TaN (P-62m), dissolved Re, rich limits set by the pure elements or spontaneous vacancies, ignoring other compounds by r2SCAN (remark: not checked against measurements; may not be converged with the cell's size; this route is in doubt) → equilibrium activation energy of diffusion as an interstitial, from its most stable site (Ta-rich) 8.56 eV, equilibrium activation energy of diffusion as an interstitial, from its most stable site (N-rich) 11.26 eV
VN (vanadium nitride) (P-6m2), dissolved Ti, chemical-potential range limited by precipitation of the pure elements or by vacancies forming spontaneously, without other compounds as competing phases by PBEsol on r2SCAN geometries (remark: not checked against measurements; this route is in doubt) → equilibrium activation energy of diffusion as an interstitial, from its most stable site (V-rich) 10.35 eV, equilibrium activation energy of diffusion as an interstitial, from its most stable site (N-rich) 13.11 eV
ZrSi2 (zirconium disilicide) (Cmcm), dissolved Os, chemical-potential range limited by precipitation of the pure elements or by vacancies forming spontaneously, without other compounds as competing phases by PBEsol on r2SCAN geometries (remark: not checked against measurements) → equilibrium activation energy of diffusion as an interstitial, from its most stable site (Zr-rich) 3.61 eV, equilibrium activation energy of diffusion as an interstitial, from its most stable site (Si-rich) 3.61 eV
NiSi2 (Fm-3m), dissolved Li, rich limits set by the pure elements or spontaneous vacancies, ignoring other compounds by r2SCAN (remark: not checked against measurements) → equilibrium activation energy of diffusion as an interstitial, from its most stable site (Ni-rich) 4.56 eV, equilibrium activation energy of diffusion as an interstitial, from its most stable site (Si-rich) 4.39 eV